Simulation summary

With TM, we obtain for monoclinic Sr4Ir2CoPt (space group Pm) a density of states within about 0.4 eV of the Fermi level of 0.736 states/eV per atom, a spin polarisation near the Fermi level of -28.06 % and a largest spin moment on one atom of 1.422 μB.
Calculations on a (010) slab of monoclinic Sr2Pt2InSn3 (space group Cm) (6.6-Å-thick slab) with GGA-PBEsol yield a work function of 3.7 eV.
Calculations on a (110) slab of cubic RbKNaSb (space group F-43m) (11.5-Å-thick slab) with r²SCAN yield a computed smallest direct gap of 0.737 eV.
With HSE, we obtain for Mo3Co5 (space group Cmmm) a density of states within about 0.4 eV of the Fermi level of 0.571 states/eV per atom, a shear modulus (Hill average) of 136.1 GPa, a Young's modulus (Hill average) of 353.0 GPa, a Poisson's ratio (Hill average) of 0.297, a longitudinal speed of sound in a polycrystal of 6.783 km/s and a transverse speed of sound in a polycrystal of 3.645 km/s.